Computed values

Q: What does HSE06 give for Bi₁₆SiO₁₉(SO₃)₇ (#1)?
A: The enthalpy of formation is -1.3 eV/atom.

Task: estimate the HSE06 result for Be₂SnGeP₄ (#82).
Answer: enthalpy of formation -0.3 eV/atom

Q: What does r²SCAN give for InGaTe₃ (#9)?
A: The enthalpy of formation is -0.4 eV/atom.

Q: What does r²SCAN give for Y₁₅NiGe₁₆O₅₆ (#8)?
A: The enthalpy of formation is -2.8 eV/atom.

Q: What does r²SCAN give for TaW₅ (#65)?
A: The enthalpy of formation is -0.1 eV/atom.

Q: What does r²SCAN give for NaYW₂O₈ (#12)?
A: The enthalpy of formation is -2.8 eV/atom.

Q: What does r²SCAN give for Sc2AlSi2 (P4/mbm)?
A: The enthalpy of formation is -0.7 eV/atom.

Q: What does HSE06 give for La₃BiO₆ (#148)?
A: The enthalpy of formation is -2.9 eV/atom.